ordered CdS<sub>0.5</sub>Se<sub>0.5</sub> (P4/mmm, tetragonal), starting from the P4/mmm structure by revPBE (remark: doubtful) → electronic density of states near the Fermi level (within about 0.2 eV) 0.084 states/eV per atom
Li<sub>3</sub>AuB<sub>4</sub>C<sub>4</sub> (P2/m, monoclinic) by PET-MAD-S 1.6 (machine-learned potential) → lowest zone-centre optic mode frequency (negative when imaginary) -90.10 cm⁻¹
BiSbTe2 (P3m1), -2.4% biaxial strain in the (0001) plane by MACE-MPA-0+D3(BJ) (machine-learned potential) → average volume per atom 32.1 Å³/atom
InB<sub>4</sub>Sb<sub>5</sub> (Cm, monoclinic) by DFT (r2SCAN) → electronic density of states near the Fermi level (within about 0.2 eV) 0.060 states/eV per atom
SbVSe4 (P-6m2), +3% biaxial strain in the (11-20) plane by PBE+D3(BJ) → a-axis length 3.536 Å, c lattice constant 13.21 Å, density ρ 5.797 g cm⁻³, mean NN distance 2.657 Å, smallest first-neighbour distance of vanadium 2.537 Å, maximum first-shell V–neighbour separation r<sub>max</sub> 2.571 Å
cesium silver antimony bromide (Cs<sub>2</sub>AgSbBr<sub>6</sub>) (Fm-3m, cubic), at the lattice parameters of Cs<sub>2</sub>AgSbCl<sub>6</sub> by DFT (PBEsol) → ε(0) 11.6
Ag2PbAsI (P3m1) by AM05 → effective mass of electrons 0.12 m₀
Zn2HfGeO6 (R3), on the lattice of Zn2HfSnO6 by PBE0@PBE → calculated bandgap 5.25 eV
Ge4SSe3 (Cm) by DFT (LDA) (remark: doubtful: the k-points may have missed a band edge, or a crossing of bands) → harmonic average of the effective mass of holes over crystal directions 1.680 m₀
chalcopyrite CdSnSb<sub>2</sub>, (001) plane strained biaxially by +0.75% by DFT (r2SCAN) → calculated bandgap 0.00 eV
ordered In<sub>0.75</sub>Ga<sub>0.25</sub>Se, 2D sheet, in-plane uniaxial ε = +4.8%, ⊥ shortest lattice translation by HSE06@PBE → electron affinity χ 4.56 eV
SnTeO4 (Cmmm) by DFT (LDA) → harmonic average of the effective mass of holes over crystal directions 0.608 m₀
TiTaSi<sub>4</sub> (Amm2, orthorhombic), +1% strain along [010], no Poisson relaxation by DFT (PBEsol) → electronic density of states near the Fermi level (within about 0.2 eV) 0.442 states/eV per atom, strain energy 1.135 meV atom⁻¹, stress along the uniaxial loading direction (positive for tension) 2.665 GPa
MgZnCd<sub>2</sub>F<sub>8</sub> (Immm, orthorhombic) by DFT (PBE) (remark: doubtful: it includes the strain energy of another functional's geometry) → E<sub>f</sub> -2.51 eV atom⁻¹
VTiTe4 (P2/m) by rVV10 → average nearest-neighbor distance at the 6-coordinate Ti site 2.787 Å
PtNi<sub>7</sub>Si<sub>8</sub> (Cm, monoclinic), +3% strain applied along the [010] axis by GFN1-xTB (tight binding) (remark: doubtful: it relaxed to a cell whose proportions differ from the given one's by over 8%) → average volume per atom 14.4 Å³/atom